{"formula": "GaP", "sg": "R-3m", "xc": "GGA-PBEsol", "a-axis lattice constant [Å]": 3.828, "cell length c [Å]": 19.07, "ρ [g/cm^3]": 4.147, "nearest-neighbor distance averaged over all atoms [Å]": 2.286, "shortest P–neighbor distance in the first coordination shell [Å]": 2.203, "maximum first-shell bond length around phosphorus [Å]": 2.368, "lab value": "GaP (cubic -43m, F-43m): density 4130 kg/m³"}
{"formula": "Rh₂AgCu₃", "sg": "P4/mmm", "xc": "HSE", "remark": "doubtful", "enthalpy of formation [eV atom⁻¹]": 0.09}